First-principles data

Within r2SCAN, Mn₂Zn₂Sn₂AgCuSe₈ [C2] (remark: doubtful: it includes the strain energy of another functional's geometry) is found to have an energy of mixing from CuSnZnMnSe4 and AgSnZnMnSe4 in the I-4 structure of 0.593 meV/atom.